1. RbNiC$_2$N$_2$Cl (space group I4/mmm, No. 139), neutral Cl$_\text{N}$, supercell size: 28 atoms, reference: pure elements: r2SCAN+rVV10 formation enthalpy 5.48 eV
2. PtAu$_4$Ag$_4$ (space group I4/mmm, No. 139): PBEsol volume per atom 16.6 Å^3/atom
3. LaPt4Zn (space group F-43m), neutral La vacancy, 24-atom cell, from the pure elements: r2SCAN formation enthalpy 3.69 eV
4. Tl2ZnSnSe4 (space group I-42m): BEEF-vdW harmonic mean of the directional hole effective masses 0.619 m0
5. Mg$_2$Sc$_2$Pd(110) slab (space group I4/mmm, No. 139), film 4.6 angstroms in thickness: optB88-vdW (remark: doubtful) electronic density of states near the Fermi level (within about 0.2 eV) 0.989 states/eV per atom
6. Pt$_2$Zn$_3$Sn$_2$ (space group P6$_3$/mmc, No. 194), Ag$_\text{Zn}$ (9-fold site), site fraction 1/18: r2SCAN ΔE$_{sub}$ 0.85 eV
7. In4AlN2As3 (space group R3m), (11-20) surface, 7.8 Å film: HSE06 ionisation energy 5.41 eV
8. Cd$_3$HgS$_2$Te$_2$ (space group Amm2, No. 38), In$_\text{Cd}$ (site 1 of 2), site fraction 1/12: HSE06 calculated electronic gap between occupied and empty levels 0.000 eV
9. LaScO$_3$ (lanthanum scandium oxide) (space group P2$_1$/m, No. 11): TASK (remark: doubtful) average electron effective mass 1.71 m0
10. Li$_4$Nb$_4$S$_7$O (space group Cm, No. 8): PBEsol harmonic mean of the directional hole effective masses 0.694 m0, ΔH$_{mix}$ relative to LiNbO$_2$ (P63/mmc) and LiNbS$_2$ (P63/mmc) 54.53 meV per atom
11. Hf$_2$TaNbN$_2$ (space group P4mm, No. 99): r2SCAN+SOC volume per atom 14.1 Å^3/atom
12. Y$_2$Zr$_2$O$_7$ (yttrium zirconate) (space group C2/m, No. 12): r2SCAN average electron effective mass 0.51 m0
13. SrZr$_2$Pt$_2$ (space group I4/mmm, No. 139): r2SCAN+D3(BJ)+SOC electronic density of states near the Fermi level (within about 0.4 eV) 0.539 states/eV per atom
14. Pt3Si (space group C2/m), Pb substituting for Si, 1 in 8: HSE06 electronic density of states near the Fermi level (within about 0.4 eV) 0.215 states/eV per atom
15. Ca5Bi3 (space group P63/mcm), Ge substituting for Bi, 1 in 12: r2SCAN+SOC electronic density of states near the Fermi level (within about 0.4 eV) 0.263 states/eV per atom
16. β-molybdenum monoboride(100) slab (space group Cmcm, No. 63), film 7.8 angstroms in thickness: HSE06 calculated E$_g$ 0.00 eV; vs experiment: bulk MoB (β, Cmcm): band gap = 0 eV (metallic, no gap)
17. trigonal InGaAl₄As₆ (space group P3m1), neutral arsenic-on-indium antisite defect, 48-atom host supercell: HSE06 calculated widest gap in the density of states around E$_F$ 0.839 eV, calculated electronic gap between occupied and empty levels 0.839 eV
18. Hf$_2$Si (dihafnium silicide) (space group I4/mcm, No. 140), Ga$_\text{Hf}$, site fraction 1/16: PBEsol electronic density of states near the Fermi level (within about 0.4 eV) 0.524 states/eV per atom
19. Ta$_2$V$_3$W (space group R$\bar{3}$m, No. 166), neutral Va$_\text{Ta}$, supercell size: 24 atoms, reference: pure elements: r2SCAN formation enthalpy 6.97 eV
20. YGe (space group I41/amd), (001) surface, 5.3 Å film: HSE06 (remark: doubtful: it includes the strain energy of another functional's geometry) γ$_{surf}$ 0.97 J m⁻²
21. MgCdSn$_2$As$_4$ (space group I$\bar{4}$, No. 82), Au$_\text{Cd}$, site fraction 1/8: r2SCAN+rVV10+SOC (remark: doubtful: it includes the strain energy of another functional's geometry) ΔE$_{sub}$ 1.33 eV
22. Ag2PdSnF8 (space group P-1): PBEsol (remark: without LO-TO splitting) top zone-centre optical mode 564 cm-1
23. perovskite YGaO$_3$ (space group Pnma, No. 62), S$_\text{O}$ (4-fold site), site fraction 1/24: SevenNet-l3i5 (machine-learned potential) ΔE$_{sub}$ 3.86 eV
24. NbRh$_5$In$_4$(110) slab (space group P4/mmm, No. 123), film 8.6 angstroms in thickness: HSE06 calculated E$_g$ 0.00 eV